DFT (LDA) predicts that trigonal PbSi5CGe5 (P3m1, no. 156) (remark: doubtful: it includes the strain energy of another functional's geometry) has an energy of formation of 0.32 eV/atom.
TM predicts that In5SnBi2AsTe (P1) (remark: doubtful: it includes the strain energy of another functional's geometry) has an energy of formation of 0.01 eV/atom.
DFT (PBEsol) predicts that cubic TiNbMn4 (F-43m, no. 216) has an energy of formation of -0.25 eV/atom.
DFT (r2SCAN) predicts that trigonal Mo2CrTaN4 (P-3m1, no. 164) has an energy of formation of -0.63 eV/atom.